Simulation summary

1. gaseous Sc(NMe2)2(OH), name: bis(dimethylamido)(hydroxo)scandium: ωB97X-D3(BJ) Sc-N distance (center to ligand) 1.996 Å, Sc-O distance 1.890 Å, N-Sc-N angle 122 degrees, N-Sc-O angle 119 degrees